First-principles data

Compound; System; Method; Remark; Optical permittivity along a; Optical permittivity along b; Optical permittivity along c
perovskite phase of CaHfO3; (110)-oriented film under -2% biaxial strain, Pnma phase, pseudocubic axes with a ≤ b; PBEsol; the same calculation in PBEsol on the r2SCAN+rVV10 structure missed its lab check; 4.49; 4.49; 4.37
perovskite phase of BaTiO3; (001) epilayer, +2% equibiaxial strain, Amm2, pseudocubic axes chosen so that a ≤ b; PBEsol; the same calculation in PBEsol on the r2SCAN+rVV10 structure missed its lab check; 5.57; 5.57; 6.16
Ti-site-substituted SrTiO3 in the perovskite structure (1 C per 8 f.u.); stress-free, space group P1, pseudocubic axes a ≤ b ≤ c; PBEsol on r2SCAN+rVV10 geometries; this method missed its lab check; 5.40; 5.44; 5.41
coherent rutile TiO2/HfO2 multilayer with periodic (100) stacking; 2 and 1 cation planes in turn, stress-free, space group Pnn2, the ideal rutile cell's axes; LDA; "the same calculation in PBEsol on the r2SCAN+rVV10 structure missed its lab check; the rutile cell can't hold a distortion that may lower it"; 6.26; 6.34; 6.96
rutile TiO2 with 1 Ti replaced by Zr in a supercell of 8 formula units; (110) layer lattice-matched to MoO2 by in-plane strain, Cm symmetry, axes labeled as in ideal rutile with a no longer than b; LDA; "the same calculation in PBEsol on the r2SCAN+rVV10 structure missed its lab check; for one orientation of the dopants"; 6.28; 6.28; 7.81
perovskite phase of BaZrO3; (110) film at +2% biaxial strain, space group Ibam, pseudocubic axes a ≤ b; PBEsol on r2SCAN+rVV10 geometries; this method missed its lab check; 4.95; 4.95; 4.93
a (001) superlattice of anatase TiO2 and SiO2; 3 and 1 cation planes in turn, stress-free, space group C2, the ideal anatase cell's axes a ≤ b; PBEsol; the same calculation in PBEsol on the r2SCAN+rVV10 structure missed its lab check; 5.79; 5.79; 5.61
anatase polymorph of TiO2 with substitution of 1 Ti by Sc and 1 O by F in every 16 formula units; lowest-energy configuration found, zero stress, space group Pmm2, ideal anatase axes a ≤ b; PBEsol; the same calculation in PBEsol on the r2SCAN+rVV10 structure missed its lab check; 6.36; 6.61; 6.01
rutile TiO2 with 2 Y_Ti and 1 V_O per 8-f.u. cell; coherent epitaxial (101) film on MoO2, most stable of the arrangements tested, P1 structure, in the ideal rutile frame; PBEsol; the same calculation in PBEsol on the r2SCAN+rVV10 structure missed its lab check; 5.20; 5.39; 5.89
Ruddlesden-Popper Ba3Zr2O7; (001) film at 0% biaxial strain, space group I4/mmm, the ideal Ruddlesden-Popper cell's axes a ≤ b; PBEsol on r2SCAN+rVV10 geometries; "this method missed its lab check; functionals give different space groups"; 4.66; 4.66; 4.73
a (001) superlattice of rock-salt MgO and CaO; 2 and 2 cation planes in turn, stress-free, space group P4/nmm, pseudocubic axes a ≤ b; LDA; the same calculation in PBEsol on the r2SCAN+rVV10 structure missed its lab check; 3.66; 3.66; 3.55
rutile TiO2 with 1 Be_Ti and 1 V_O per 8-f.u. cell; space group P1, lowest-energy configuration sampled, fully relaxed at zero pressure, a ≤ b in the parent rutile frame; LDA; the same calculation in PBEsol on the r2SCAN+rVV10 structure missed its lab check; 6.00; 5.99; 6.81
Gd/F co-substituted rutile TiO2 (1 Ti-site Gd and 1 O-site F per 8 f.u.); space group P1, lowest-energy configuration sampled, fully relaxed at zero pressure, a ≤ b in the parent rutile frame; LDA; the same calculation in PBEsol on the r2SCAN+rVV10 structure missed its lab check; 6.24; 6.23; 7.06
Ti-site-substituted CaTiO3 in the perovskite structure (5 Zr per 8 f.u.); single SQS, zero stress, space group P1, pseudocubic axes with a ≤ b ≤ c; LDA; the same calculation in PBEsol on the r2SCAN+rVV10 structure missed its lab check; 5.04; 5.16; 5.07
anatase TiO2 with 1 Mg for Ti and 2 F for O in 8 formula units; lowest arrangement found, stress-free, space group Cm, the ideal anatase cell's axes a ≤ b; PBEsol on r2SCAN+rVV10 geometries; this method missed its lab check; 6.05; 5.44; 5.37
rutile TiO2; (101) film clamped to the lattice of MoO2, space group P1, the ideal rutile cell's axes; LDA; the same calculation in PBEsol on the r2SCAN+rVV10 structure missed its lab check; 6.44; 6.73; 8.56